First-principles data

## trigonal ordered Cd0.5Mg0.5Te (space group P3m1)
DFT-PBEsol results
theoretical density: 4.841 g/cm³
mean NN distance: 2.791 Å
a-axis lattice constant: 4.565 Å
c-axis length: 7.448 Å
mean distance d_avg of the 4 nearest atoms from the Mg site: 2.786 Å

## Sc2In2YN5 (space group R3m)
DFT-PBEsol results
theoretical density: 6.438 g/cm³
mean NN distance: 2.293 Å
a-axis lattice constant: 3.281 Å
c-axis length: 39.71 Å
mean distance d_avg of the 6 nearest atoms from the Y site: 2.358 Å

## rhombohedral Bi2Cu4Na (space group R-3m)
DFT-PBEsol results
theoretical density: 8.333 g/cm³
mean NN distance: 2.643 Å
a-axis lattice constant: 4.221 Å
c-axis length: 26.94 Å
average distance from the Cu site to its first coordination shell: 2.770 Å

## tetragonal LuO6Sc2Y (space group I-42m)
DFT-PBE results
theoretical density: 5.994 g/cm³
mean NN distance: 2.105 Å
a-axis lattice constant: 5.613 Å
c-axis length: 7.910 Å
mean distance d_avg of the 6 nearest atoms from the Sc site: 2.063 Å

## Ca4Al6O13 (space group I-43m), -3% biaxial strain in the (001) plane
DFT-PBE results
theoretical density: 2.594 g/cm³
mean NN distance: 1.868 Å
shortest Al nearest-neighbour distance: 1.760 Å
distance from Al to its farthest first-shell neighbor: 1.766 Å
ε_⊥ (normal to the (001) plane): 3.252 %
lab value: unstrained Ca4Al6O13 (sodalite type, I-43m): density = 2.5 g/cm³ (single crystal, directly measured density)

## monoclinic GeO3Sn (space group Cm)
DFT-PBE results
theoretical density: 5.273 g/cm³
mean NN distance: 1.908 Å
a-axis lattice constant: 14.28 Å
b-axis length: 2.969 Å
c-axis length: 7.117 Å
conventional-cell β: 92.59 °

## Pb2SSe (space group P4/mmm)
rev-vdW-DF2 results
theoretical density: 7.802 g/cm³
mean NN distance: 3.034 Å
a-axis lattice constant: 4.293 Å
c-axis length: 6.067 Å
minimum Pb–neighbor distance d_min: 3.034 Å

## Sr3SnTi2O9 (space group P4/mmm)
DFT-PBE results
theoretical density: 5.383 g/cm³
mean NN distance: 2.140 Å
a-axis lattice constant: 4.002 Å
c-axis length: 11.97 Å
mean distance d_avg of the 12 nearest atoms from the Sr site: 2.827 Å

## Pb4S3Se (space group Cmmm)
DFT-PBE results
theoretical density: 7.518 g/cm³
mean NN distance: 3.008 Å

## monoclinic AlAs4GaIn2 (space group Pm)
DFT-PBE results
theoretical density: 4.913 g/cm³
mean NN distance: 2.532 Å
a-axis lattice constant: 6.917 Å
b-axis length: 4.196 Å
c-axis length: 7.291 Å
conventional-cell β: 90.01 °

## LuAg2 (space group I4/mmm)
DFT-PBE results
theoretical density: 10.45 g/cm³
mean NN distance: 3.009 Å
a-axis lattice constant: 3.680 Å
c-axis length: 9.174 Å
mean distance d_avg of the 10 nearest atoms from the Lu site: 3.030 Å
lab value: a = 3.628, c = 9.113 Å (MoSi2 type)

## PbAl2HfO6 (space group R32)
DFT-PBE results
theoretical density: 8.293 g/cm³
mean NN distance: 1.988 Å
a-axis lattice constant: 5.336 Å
c-axis length: 13.05 Å
mean distance d_avg of the 3 nearest atoms from the Hf site: 2.052 Å

## trigonal NbS2Se2Ta (space group P3m1)
PBE+D3(BJ) results
theoretical density: 6.831 g/cm³
mean NN distance: 2.508 Å
a-axis lattice constant: 3.360 Å
c-axis length: 12.33 Å
mean distance d_avg of the 6 nearest atoms from the Ta site: 2.532 Å

## orthorhombic FeLa2O6Ti (space group Amm2)
DFT (r2SCAN) results
theoretical density: 4.049 g/cm³
mean NN distance: 1.936 Å
a-axis lattice constant: 7.256 Å
b-axis length: 6.226 Å
c-axis length: 8.669 Å
mean distance d_avg of the 3 nearest atoms from the La site: 2.317 Å

## orthorhombic CaO6SrZr2 (space group Pmm2)
DFT-PBE results
theoretical density: 4.623 g/cm³
mean NN distance: 2.135 Å
a-axis lattice constant: 4.121 Å
b-axis length: 8.245 Å
c-axis length: 4.294 Å
mean distance d_avg of the 6 nearest atoms from the Zr site: 2.106 Å

## tetragonal ClO2W (space group P4/mmm)
DFT (LDA) results
theoretical density: 6.155 g/cm³
mean NN distance: 2.010 Å
a-axis lattice constant: 3.771 Å
c-axis length: 4.768 Å
mean distance d_avg of the 2 nearest atoms from the Cl site: 2.384 Å

## tetragonal N2RuZr (space group P4/mmm)
DFT-PBEsol results
theoretical density: 8.500 g/cm³
mean NN distance: 2.201 Å
a-axis lattice constant: 3.126 Å
c-axis length: 4.403 Å
mean distance d_avg of the 6 nearest atoms from the Ru site: 2.208 Å

## orthorhombic HfN2Nb (space group Ama2)
DFT-PBE results
theoretical density: 11.05 g/cm³
mean NN distance: 2.235 Å
a-axis lattice constant: 5.511 Å
b-axis length: 10.63 Å
c-axis length: 6.143 Å

## MgCuO2 (space group I41/amd)
DFT (r2SCAN) results
theoretical density: 5.239 g/cm³
mean NN distance: 2.014 Å
a-axis lattice constant: 4.013 Å
c-axis length: 9.433 Å
minimum Cu–neighbor distance d_min: 2.014 Å

## cubic molybdenum disilicide (space group Fm-3m)
DFT (r2SCAN) results
theoretical density: 5.099 g/cm³
mean NN distance: 2.525 Å
a-axis lattice constant: 5.830 Å
minimum Mo–neighbor distance d_min: 2.525 Å
lab value: MoSi2 (tetragonal, I4/mmm): density = 6.24 g/cm³ (theoretical density)

## RuNi3Si8 (space group P4/mmm)
DFT-PBE results
theoretical density: 5.028 g/cm³
mean NN distance: 2.361 Å
a-axis lattice constant: 3.889 Å
c-axis length: 10.96 Å
mean distance d_avg of the 8 nearest atoms from the Ru site: 2.433 Å

## tetragonal AgBeP (space group P4/nmm)
DFT-PBE results
theoretical density: 5.587 g/cm³
mean NN distance: 2.346 Å
a-axis lattice constant: 3.701 Å
c-axis length: 6.416 Å
mean distance d_avg of the 9 nearest atoms from the Ag site: 2.879 Å

## cubic tin(IV) sulfide (space group Fd-3m), +0.75% isotropic strain within the (001) plane
DFT-PBE results
theoretical density: 4.110 g/cm³
mean NN distance: 2.596 Å
shortest Sn nearest-neighbour distance: 2.596 Å
distance from Sn to its farthest first-shell neighbor: 2.610 Å
ε_⊥ (normal to the (001) plane): -0.679 %
lab value: unstrained SnS2 (α): density = 4.5 g/cm³

## orthorhombic B3N4Sb (space group Pmm2)
rev-vdW-DF2 results
theoretical density: 3.272 g/cm³
mean NN distance: 1.486 Å
a-axis lattice constant: 2.641 Å
b-axis length: 6.528 Å
c-axis length: 6.189 Å
mean distance d_avg of the 3 nearest atoms from the Sb site: 2.254 Å

## AgSiF6 (space group P-1)
DFT-PBEsol results
theoretical density: 4.198 g/cm³
mean NN distance: 1.753 Å
a-axis lattice constant: 4.843 Å
b-axis length: 5.035 Å
c-axis length: 5.227 Å
mean distance d_avg of the 6 nearest atoms from the Si site: 1.708 Å

## tetragonal O6PbSr2Zr (space group P4/mmm)
DFT-PBEsol results
theoretical density: 6.516 g/cm³
mean NN distance: 2.243 Å
a-axis lattice constant: 4.180 Å
c-axis length: 8.310 Å
mean distance d_avg of the 6 nearest atoms from the Pb site: 2.099 Å

## tetragonal CdHgSe4Sn (space group I-4)
DFT-PBEsol results
theoretical density: 6.448 g/cm³
mean NN distance: 2.589 Å
a-axis lattice constant: 5.791 Å
c-axis length: 11.48 Å
mean distance d_avg of the 3 nearest atoms from the Se site: 2.627 Å

## CaSi2 (space group I41/amd)
DFT-PBEsol results
theoretical density: 2.660 g/cm³
mean NN distance: 2.548 Å
a-axis lattice constant: 4.223 Å
c-axis length: 13.48 Å
mean distance d_avg of the 12 nearest atoms from the Ca site: 3.154 Å
lab value: density = 2.58 g/cm³ (α-ThSi2 type, high-pressure high-temperature synthesised form, X-ray diffraction), a = 4.283, c = 13.53 Å (α-ThSi2 type)

## rhombohedral BiGa2InO6 (space group R-3), ordering with R-3 symmetry, 100% of pairs unlike
DFT-PBE results
theoretical density: 7.467 g/cm³
mean NN distance: 2.046 Å
a-axis lattice constant: 5.413 Å
c-axis length: 29.41 Å

## orthorhombic CSiSnZr (space group Pmn21)
DFT-PBEsol results
theoretical density: 6.225 g/cm³
mean NN distance: 2.234 Å
a-axis lattice constant: 3.214 Å
b-axis length: 9.320 Å
c-axis length: 4.453 Å
average distance from the Zr site to its first coordination shell: 2.963 Å

## cubic LaNaO6Sn2 (space group Fm-3m)
DFT (r2SCAN) results
theoretical density: 6.275 g/cm³
mean NN distance: 2.183 Å
a-axis lattice constant: 8.064 Å
mean distance d_avg of the 6 nearest atoms from the Sn site: 2.016 Å

## monoclinic N3Sc2Y (space group P21/m)
DFT-PBE results
theoretical density: 4.845 g/cm³
mean NN distance: 2.270 Å
a-axis lattice constant: 5.712 Å
b-axis length: 3.290 Å
c-axis length: 8.054 Å
conventional-cell β: 90.00 °